tetragonal BaAgAl3 intermetallic (space group I4mm, #107), neutral Ag_Al (5-fold site), 25-atom cell | r²SCAN | average nearest-neighbor outward relaxation at the defect site 0.307 Å | largest host-atom relaxation distance 0.406 Å
orthorhombic Ir2Ni intermetallic (space group Pnma, #62), neutral Vac_Ir (site 1 of 2), 24-atom cell | r²SCAN | average nearest-neighbor outward relaxation at the defect site -0.031 Å | largest host-atom relaxation distance 0.060 Å
Ti4Ta3NbC8 (space group P-1), neutral Ti vacancy (site 2 of 2), 32-atom cell | r²SCAN | average nearest-neighbor outward relaxation at the defect site 0.059 Å | largest host-atom relaxation distance 0.075 Å
Fe7Ga (space group I4/mmm), neutral Fe vacancy (site 3 of 3), 32-atom cell | r²SCAN | average nearest-neighbor outward relaxation at the defect site -0.052 Å | largest host-atom relaxation distance 0.164 Å